Simulation summary

According to r2SCAN meta-GGA, MgNi4Si6 (I-42m) has a lightness (L*) of 72, an a* value of 2, a b* coordinate in CIELAB colour space of -6 and a CIELAB chroma C* of 6.
At the r2SCAN meta-GGA level, BaCa2LaIn4 (R-3m) shows a lightness (L*) of 84, an a* value of -1, a b* coordinate in CIELAB colour space of 0.00 and a CIELAB chroma C* of 1.
According to r2SCAN meta-GGA, CuAlAsO (P4/nmm) has a lightness (L*) of 78, an a* value of -3, a b* coordinate in CIELAB colour space of -4 and a CIELAB chroma C* of 5.
At the r2SCAN meta-GGA level, Ti₂SbN (P6₃/mmc) shows a lightness (L*) of 77, an a* value of 7, a b* coordinate in CIELAB colour space of -2 and a CIELAB chroma C* of 7.